First-principles data

According to DFT-r2SCAN, Sc<sub>2</sub>HfPd<sub>5</sub> in Pbam has a width of hyperbolic range of 0.00 eV and a mean interband ε2 from 800 to 2500 nm of 36.
According to DFT-r2SCAN, Sc4MgCu in P4/mmm has a width of hyperbolic range of 0.00 eV and a mean interband ε2 from 800 to 2500 nm of 34.
At the DFT-r2SCAN level, YSc<sub>2</sub>In in P4/mmm shows a width of hyperbolic range of 0.00 eV and a mean interband ε2 from 800 to 2500 nm of 34.
According to DFT-r2SCAN, SrPtCuGe<sub>2</sub> in I-4m2 has a width of hyperbolic range of 0.00 eV and a mean interband ε2 from 800 to 2500 nm of 18.
At the DFT-r2SCAN level, CaPtZn11 in C2/m shows a width of hyperbolic range of 0.00 eV and a mean interband ε2 from 800 to 2500 nm of 60.
According to DFT-r2SCAN, LaYAu<sub>2</sub> in Amm2 has a width of hyperbolic range of 0.00 eV and a mean interband ε2 from 800 to 2500 nm of 42.
According to DFT-r2SCAN, Sc<sub>6</sub>As<sub>3</sub>P<sub>2</sub>Se in C2/m has a width of hyperbolic range of 0.00 eV and a mean interband ε2 from 800 to 2500 nm of 4.6.
According to DFT-r2SCAN, Pd<sub>8</sub>Se in I4/mmm has a width of hyperbolic range of 0.00 eV and a mean interband ε2 from 800 to 2500 nm of 80.